## Li2SiO3 (space group Cmc21)
hybrid DFT (HSE06) results
calculated smallest direct band-gap energy E_g,dir: 7.56 eV

## Zn2GeS4 (space group I-4)
hybrid DFT (HSE06) results
calculated smallest direct band-gap energy E_g,dir: 3.11 eV
calculated band gap with SOC: 3.08 eV
density: 3.75 g cm⁻³
ΔE vs. competing phases: 32 meV per atom